DFT (PBEsol) run on OH-terminated α-cristobalite SiO2(101) with 4.9 single Si-OH groups per nm², band of the Si-O stretch of O bonded to Hf and Si (mixed with the symmetric Hf-O stretch of O bonded to Hf and Si; the higher in wavenumber of 2 such; one mode per cell) at the reacting site after the step Hf-O-H* + SiH3(NiPr2) → Hf-O-SiH3* + HNiPr2 (earlier: HfCl4 binds at O-H and loses Cl as HCl, then H2O replaces the grafted group's Cl with OH, releasing HCl (three times)), 1.6 nm² cell (remark: not checked against measurements; the product may have lower forms; rough, from few k-points) finished: in-plane infrared intensity I_x + I_y per cell = 280 km/mol